First-principles data

V_O in a-InGaZnO4 (cooling rate 3 K/ps), realization no. 1 of the 168-atom cell | r²SCAN (remark: a learned potential made the glass; not checked against measurements; the RPA puts such levels lower in energy; corrected for the glass's own relaxation) | depth of the thermodynamic transition level ε(+2/0) below the CBM, using the most stable site for each charge -0.48 eV
O2_i molecule in a-In-Ga-Zn-O at an In:Ga:Zn atomic ratio of 1:1:4, site by a void, relaxed structure for q = 0: triplet O2, r(O–Zn) = 2.38 Å at one end, no O–metal bond at the other | HSE (remark: a learned potential made the glass; not checked against measurements, and a related check on crystals missed; one site in one model) | transition level (0/−2) below Ec 0.79 eV | acceptor level (0/−1) below Ec 0.92 eV | double acceptor level (−1/−2) below Ec 0.66 eV